DFT results

CrVP₂ (space group Imm2, No. 44) / LDA / volume: 12 Å³ per atom